r2SCAN+rVV10 predicts that the etch step *RuI + *I → RuI2(g) (the Ru is an adatom, and takes I from the terrace) on Ru(0001) with 1.0 I per nm² on its terrace (1.01 nm² cell) has a Ru-I distance at the transition state (a bond that the reaction forms) of 3.14 Å, a Ru-I distance at the transition state (a bond that the reaction breaks, shortest of 3) of 2.69 Å, a Ru-I distance at the transition state (a bond that the reaction breaks, longest of 3) of 3.18 Å and a lower bound on the transition state's imaginary frequency of 47 cm-1.